Calculated properties

| Compound | Space group | Case | Theory | Remark | Result |
|---|---|---|---|---|---|
| 1T-TiSe2 | P-3m1 | sheet, 4 layers | r2SCAN | - | DOS within ~0.2 eV of E_F 0.232 states/eV per atom |
| hexagonal niobium disilicide(0001) slab | - | 4.4 Å thick layer | PBE | - | DOS within ~0.2 eV of E_F 0.624 states/eV per atom |
| CuBi | P63/mmc | (10-10) surface, 7.5 Å film | PBEsol | - | DOS within ~0.2 eV of E_F 0.306 states/eV per atom |
| GeSi3C3Sn | P3m1 | - | PBE+D3 | - | DOS within ~0.2 eV of E_F 0.147 states/eV per atom |
| W4Mo | Fmmm | - | PBE | - | DOS within ~0.2 eV of E_F 0.477 states/eV per atom |
| δ-tungsten mononitride(11-20) slab | - | 4.3 Å thick layer | LDA | - | DOS within ~0.2 eV of E_F 0.630 states/eV per atom |
| Ni2Cu5(11-20) slab | R-3m | 6.3 Å thick layer | PBE | - | DOS within ~0.2 eV of E_F 0.719 states/eV per atom; spin polarisation near the Fermi level -36.29 %; max. atomic spin moment m_s 0.466 Bohr magnetons |
| ZrTiSi2(010) slab | Pmc2_1 | 15.4 Å thick layer | LDA | - | DOS within ~0.2 eV of E_F 0.628 states/eV per atom |
| Hf2S | P63/mmc | (10-10) surface, 8.8 Å film | revPBE | - | DOS within ~0.2 eV of E_F 0.884 states/eV per atom |
| ZrN | - | (10-10) film, about 8 Å thick, with Nb for the outermost Zr | PBE | - | DOS within ~0.2 eV of E_F 0.409 states/eV per atom |
| zirconium monosilicide | - | (010)-oriented slab, thickness ~10 Å, Pt replacing the outermost Zr atoms | SCAN | - | DOS within ~0.2 eV of E_F 0.433 states/eV per atom |
| orthorhombic PtSi | Pnma | - | PBEsol | - | DOS within ~0.2 eV of E_F 0.246 states/eV per atom |
| pyrite-type nickel disulfide(001) slab | - | 11.0 Å thick layer | LDA | - | DOS within ~0.2 eV of E_F 0.670 states/eV per atom |
| B20 nickel monosilicide | P2_13 | - | PBE | - | DOS within ~0.2 eV of E_F 0.334 states/eV per atom |
| Cu | Fm-3m | (111) surface, 8.2 Å film | LDA | - | DOS within ~0.2 eV of E_F 0.328 states/eV per atom |
| Heusler Ni2MnSn(110) slab | - | 4.2 Å thick layer | PBEsol | - | DOS within ~0.2 eV of E_F 0.721 states/eV per atom; spin polarisation near the Fermi level -17.68 %; max. atomic spin moment m_s 3.601 Bohr magnetons |
| HfVSi4 | Amm2 | - | PBE | - | DOS within ~0.2 eV of E_F 0.602 states/eV per atom |
| Au2InGa2 | P6_3/mmc | - | LDA | - | DOS within ~0.2 eV of E_F 0.337 states/eV per atom |
| IrCoAl2(110) slab | Fm-3m | 12.4 Å thick layer | RPBE | - | DOS within ~0.2 eV of E_F 0.410 states/eV per atom |
| bcc iron(001) slab | Im-3m | 7.0 Å thick layer | PBE | - | DOS within ~0.2 eV of E_F 1.092 states/eV per atom; spin polarisation near the Fermi level -35.38 %; max. atomic spin moment m_s 3.071 Bohr magnetons |
| Li2GaPTe(110) slab | P4/mmm | 5.0 Å thick layer | r2SCAN+D3(BJ) | doubtful | DOS within ~0.2 eV of E_F 0.479 states/eV per atom |
| MgCuO2 | I41/amd | (001) surface, 6.8 Å film | PW91 | - | DOS within ~0.2 eV of E_F 0.354 states/eV per atom |
| IrCoCdSi(110) slab | P4mm | 4.0 Å thick layer | PBEsol | - | DOS within ~0.2 eV of E_F 1.166 states/eV per atom; spin polarisation near the Fermi level -45.18 %; max. atomic spin moment m_s 1.331 Bohr magnetons |
| Ti3Sn | Pm-3m | - | revPBE | - | DOS within ~0.2 eV of E_F 1.408 states/eV per atom; mean Fermi speed 1.843 10⁵ m/s |